Task: estimate the r²SCAN result for the Σ17 (334)[1-10] symmetric tilt grain boundary in bcc Ta (remark: may include another fault beside the boundary; a lower structure may exist).
Answer: smallest distance between two Ta atoms 2.52 angstrom